one ruthenium atom adsorbed on the bare (0001) face of β-phase Si3N4 by r2SCAN+rVV10 (remark: this method missed its lab check on metal adatoms; the surface is metastable, as it has a lower form) => adsorption energy from the free atom (negative if bound) -5.319 eV
Zn/Zn(1 ML)/Cu(111) with the overlayer pseudomorphic, single adatom by GGA-PBEsol (remark: the same calculation in r2SCAN+rVV10 missed its lab check on metal adatoms; the added element's arrangement is assumed) => adsorption energy from the free atom (negative if bound) -0.547 eV
individual Ru adatom on top of the second pseudomorphic Ru layer on Ir(111) by GGA-PBEsol (remark: the same calculation in r2SCAN+rVV10 missed its lab check on metal adatoms; the added element's arrangement is assumed) => adsorption energy from the free atom (negative if bound) -6.468 eV
Ag adatom on Pt(111) by r2SCAN+rVV10 (remark: this method missed its lab check on metal adatoms; the program warned about an electronic state) => adsorption energy from the free atom (negative if bound) -3.063 eV
one Cu atom adsorbed on W(110) containing 25 at.% Cu in the topmost layer by GGA-PBEsol (remark: the same calculation in r2SCAN+rVV10 missed its lab check on metal adatoms; the added element's arrangement is assumed) => adsorption energy from the free atom (negative if bound) -3.992 eV
individual Mo adatom on monolayer graphene by rev-vdW-DF2 (remark: the same calculation in r2SCAN+rVV10 missed its lab check on metal adatoms; functionals disagree on its spin) => adsorption energy from the free atom (negative if bound) -0.482 eV
lone Ir adatom on the Ru(0001)-(1×1)-H surface with H at the fcc sites by r2SCAN+rVV10 (remark: this method missed its lab check on metal adatoms; the adatom is metastable, as it's lower once it enters or rearranges the surface) => adsorption energy from the free atom (negative if bound) -4.572 eV
single Ru adatom on monolayer MoS2 under 3% of biaxial tension by rev-vdW-DF2 (remark: the same calculation in r2SCAN+rVV10 missed its lab check on metal adatoms) => adsorption energy from the free atom (negative if bound) -3.339 eV
single Cu adatom on a single pseudomorphic layer of Ni on Co(0001) by RPBE (remark: the same calculation in r2SCAN+rVV10 missed its lab check on metal adatoms; the added element's arrangement is assumed) => adsorption energy from the free atom (negative if bound) -2.480 eV
a single Cu adatom on Mo(110) under 1.5% of biaxial tension by RPBE (remark: the same calculation in r2SCAN+rVV10 missed its lab check on metal adatoms) => adsorption energy from the free atom (negative if bound) -2.940 eV
a single F adatom on bare TiN(111), ending in Ti by RPBE (remark: not checked against measurements; the program warned about an electronic state; the slab's magnetism may be an artefact) => adsorption energy from the free atom (negative if bound) -5.946 eV
a single W adatom on Ta(110) with In in a quarter of its top layer by GGA-PBEsol (remark: the same calculation in r2SCAN+rVV10 missed its lab check on metal adatoms; the added element's arrangement is assumed) => adsorption energy from the free atom (negative if bound) -6.695 eV
a single Si adatom on bare AlN(10-10) by rev-vdW-DF2 (remark: not checked against measurements) => adsorption energy from the free atom (negative if bound) -3.414 eV
individual cobalt atom adsorbed on Si(111) whose outermost atoms are each terminated by one fluorine atom by GGA-PBEsol (remark: the same calculation in r2SCAN+rVV10 missed its lab check on metal adatoms; the adatom is metastable, as it's lower once it enters or rearranges the surface; it lies within the top layers, so is no ordinary adatom; an idealized termination) => adsorption energy from the free atom (negative if bound) -4.791 eV
single Si adatom on θ-TaN(0001), with a full layer of NH in the places of the next N by rev-vdW-DF2 (remark: not checked against measurements; an idealized termination) => adsorption energy from the free atom (negative if bound) -4.528 eV
Ru adatom on Au(100) by RPBE (remark: the same calculation in r2SCAN+rVV10 missed its lab check on metal adatoms; the adatom is metastable, as it's lower once it enters or rearranges the surface) => adsorption energy from the free atom (negative if bound) -3.262 eV
one tantalum atom adsorbed on the bare (001) face of β-phase Mo2N by rev-vdW-DF2 (remark: the same calculation in r2SCAN+rVV10 missed its lab check on metal adatoms; the adatom is metastable, as it's lower once it enters or rearranges the surface) => adsorption energy from the free atom (negative if bound) -6.474 eV